Task: estimate the LDA result for cubic Ca3InO [#221].
Answer: near-Fermi-level density of states (DOS, window half-width ≈ 0.2 eV) 0.751 states/eV per atom, polycrystalline shear modulus in the Voigt-Reuss-Hill approximation 21.24 GPa, VRH-averaged elastic modulus E 56.78 GPa, elastic stiffness c11 64.04 GPa, elastic stiffness c12 54.65 GPa and elastic stiffness c44 50.52 GPa

Task: estimate the OFR2 result for hexagonal FeCo4Mn [#191] (+2.4% strain applied along the [0001] axis) (remark: doubtful).
Answer: near-Fermi-level density of states (DOS, window half-width ≈ 0.2 eV) 0.858 states/eV per atom, near-EF spin polarization -46.29 % and maximum atom-resolved spin moment 3.300 μB

Q: What does r2SCAN give for rhombohedral LaNiCuGa [#160]?
A: The near-Fermi-level density of states (DOS, window half-width ≈ 0.2 eV) is 0.662 states/eV per atom and the mean Fermi speed is 4.119 10⁵ m/s.

Q: What does HSE06 give for orthorhombic La2Cu2Sn [#65]?
A: The near-Fermi-level density of states (DOS, window half-width ≈ 0.2 eV) is 0.647 states/eV per atom.